1. AlGaN<sub>2</sub> (#160), under uniaxial strain of -0.5% in the [11-20] direction: PBEsol on HSE06 bands+SOC mean electron mobility transverse to the applied stress at 300 K 1410 cm² V⁻¹ s⁻¹, hole mobility at 300 K averaged over x, y and z 76.26 cm² V⁻¹ s⁻¹, μ<sub>p</sub> (∥ stress, 300 K) 145.6 cm² V⁻¹ s⁻¹, average hole mobility perpendicular to the stress at 300 K 41.57 cm² V⁻¹ s⁻¹ [lab value: Al0.5Ga0.5N (alloy, P63mc): electron mobility = 74 cm²/(V s) (film, 4.4e+18 carriers per cm³, n-type, Si-In co-doped); Al0.5Ga0.5N (alloy, wurtzite, P63mc): hole mobility = 2.7 cm²/(V s) (film, 2.2e+17 carriers per cm³, p-type, Mg-doped, on AlN/sapphire template)]